First-principles data

crystal, symmetry, case, method, result
Ge2K2O7Pb2, P-3, hole transport, HSE06 + spin-orbit coupling, S at carrier concentration 1e+18 cm⁻³ and T = 900 K 776 μV K⁻¹; S at carrier concentration 1e+19 cm⁻³ and T = 900 K 577 μV K⁻¹; S at carrier concentration 1e+20 cm⁻³ and T = 900 K 379 μV K⁻¹; S at carrier concentration 1e+21 cm⁻³ and T = 900 K 181 μV K⁻¹
O5Sn2Zn, Cmcm, n-type conduction, HSE06 + spin-orbit coupling, S at carrier concentration 1e+18 cm⁻³ and T = 900 K -466 μV K⁻¹; S at carrier concentration 1e+19 cm⁻³ and T = 900 K -271 μV K⁻¹; S at carrier concentration 1e+20 cm⁻³ and T = 900 K -106 μV K⁻¹